DFT results

At the r²SCAN level, an O atom (bonded to 3 In and 1 Zn; to 3 In without the defect; 2.57 Å from the defect) at an O vacancy with one H 2.6 Å away (charge -1; as H on metal; the missing O was bonded to 1 In, 1 Ga and 2 Zn; the metals nearest to the vacant site are Ga at 1.6 Å, In at 1.7 Å, Zn at 2.2 Å, Zn at 2.3 Å and Zn at 3.6 Å) in amorphous In-Ga-Zn oxide (In:Ga:Zn = 2:1:1) (remark: not checked against measurements; a learned potential made the glass; metals trap two of the electrons, and in HSE06 such forms are almost never as stable as charge +1; without the cell's charged background, about 0.2 eV higher per unit of positive charge; with the core hole its sign may differ) shows an initial-state oxygen 1s core-electron binding energy minus its mean value in the film without defects of -0.22 eV and an initial-state ΔBE(O 1s) vs. the same atom without the defect of 0.12 eV.
At the r²SCAN level, an O atom (bonded to 2 Ga and 2 Zn; to 1 Ga and 2 Zn without the defect; 3.89 Å from the defect) at an O vacancy holding two H (charge +2; as one H on metal and a hydroxyl; the missing O was bonded to 3 Ga; nearest metals Ga at 1.6 Å, Ga at 2.6 Å, Ga at 3.0 Å, Ga at 3.3 Å and Ga at 3.3 Å) in a-GaZnO (Ga:Zn = 5:1) (remark: not checked against measurements; a learned potential made the glass; without the cell's charged background, about 0.2 eV higher per unit of positive charge; with the core hole its sign may differ) shows an initial-state oxygen 1s core-electron binding energy minus its mean value in the film without defects of 0.12 eV and an initial-state ΔBE(O 1s) vs. the same atom without the defect of 0.78 eV.
According to r²SCAN, an O atom (bonded to 2 Ga and 2 Zn; to 1 Ga and 3 Zn without the defect; 3.55 Å from the defect) at an O vacancy (charge 0; the missing O was bonded to 2 Ga and 1 Zn; nearest metals Zn at 1.5 Å, Ga at 1.9 Å, Ga at 2.4 Å, Ga at 2.9 Å and Zn at 3.2 Å) in amorphous Ga-Zn oxide (Ga:Zn = 1:2) (remark: not checked against measurements; a learned potential made the glass; includes a lasting rearrangement of the glass; with the core hole its sign may differ) has an initial-state oxygen 1s core-electron binding energy minus its mean value in the film without defects of -0.74 eV and an initial-state ΔBE(O 1s) vs. the same atom without the defect of -0.42 eV.
At the r²SCAN level, an O atom (bonded to 2 In and 2 Zn; 3.67 Å from the defect) at an O vacancy holding one H (charge -1; as H on metal; the missing O was bonded to 2 In and 2 Zn; nearest metals Zn at 1.8 Å, In at 1.9 Å, In at 1.9 Å, Zn at 2.5 Å and Zn at 3.1 Å) in amorphous InGaZnO_x (In/Ga/Zn molar ratio 5/1/6) (remark: not checked against measurements; a learned potential made the glass; the structure isn't a minimum in HSE06; metals trap two of the electrons, and in HSE06 such forms are almost never as stable as charge +1; without the cell's charged background, about 0.2 eV higher per unit of positive charge; with the core hole its sign may differ) shows an initial-state oxygen 1s core-electron binding energy minus its mean value in the film without defects of 0.06 eV and an initial-state ΔBE(O 1s) vs. the same atom without the defect of -0.10 eV.
According to r²SCAN, an O atom (bonded to 1 In and 3 Zn; 3.44 Å from the defect) at an O vacancy (charge +2; the missing O was bonded to 3 In; nearest metals In at 2.0 Å, In at 2.3 Å, Zn at 3.3 Å, In at 3.3 Å and In at 3.6 Å) in a-InZnO (In:Zn = 2:1) (remark: not checked against measurements; a learned potential made the glass; the structure isn't a minimum in HSE06; includes a lasting rearrangement of the glass; without the cell's charged background, about 0.2 eV higher per unit of positive charge; with the core hole its sign may differ) has an initial-state oxygen 1s core-electron binding energy minus its mean value in the film without defects of 0.36 eV and an initial-state ΔBE(O 1s) vs. the same atom without the defect of -0.09 eV.
At the r²SCAN level, an O atom (bonded to 1 Ga and 2 Zn; 3.89 Å from the defect) at an O vacancy (charge 0; the missing O was bonded to 1 In, 1 Ga and 1 Zn; nearest metals In at 2.3 Å, Zn at 2.3 Å, Ga at 2.6 Å, Ga at 2.6 Å and Zn at 3.2 Å) in amorphous In-Ga-Zn oxide (In:Ga:Zn = 1:4:1) (remark: not checked against measurements; a learned potential made the glass; it may ionize in a larger cell; includes a lasting rearrangement of the glass; with the core hole its sign may differ) shows an initial-state oxygen 1s core-electron binding energy minus its mean value in the film without defects of -0.26 eV and an initial-state ΔBE(O 1s) vs. the same atom without the defect of 0.12 eV.
At the r²SCAN level, an O atom (bonded to 1 Ga and 3 Zn; 3.75 Å from the defect) at an O vacancy (charge +2; the missing O was bonded to 2 Ga and 1 Zn; nearest metals Ga at 2.0 Å, Ga at 2.4 Å, Zn at 2.9 Å, Ga at 3.0 Å and Zn at 3.7 Å) in a-GaZnO (Ga:Zn = 2:1) (remark: not checked against measurements; a learned potential made the glass; includes a lasting rearrangement of the glass; without the cell's charged background, about 0.2 eV higher per unit of positive charge; with the core hole its sign may differ) shows an initial-state oxygen 1s core-electron binding energy minus its mean value in the film without defects of -0.04 eV and an initial-state ΔBE(O 1s) vs. the same atom without the defect of -0.41 eV.
According to r²SCAN, an O atom (bonded to 1 In and 3 Zn; 2.17 Å from the defect) at interstitial H (charge -1; as a hydroxyl; nearest metals Zn at 2.4 Å, Zn at 2.7 Å, In at 2.7 Å, In at 2.9 Å and In at 2.9 Å) in amorphous InGaZnO_x (In/Ga/Zn molar ratio 3/1/1) (remark: not checked against measurements; a learned potential made the glass; metals trap two of the electrons, and in HSE06 such forms are almost never as stable as charge +1; includes a lasting rearrangement of the glass; without the cell's charged background, about 0.2 eV higher per unit of positive charge; with the core hole its sign may differ) has an initial-state oxygen 1s core-electron binding energy minus its mean value in the film without defects of 0.33 eV and an initial-state ΔBE(O 1s) vs. the same atom without the defect of -0.22 eV.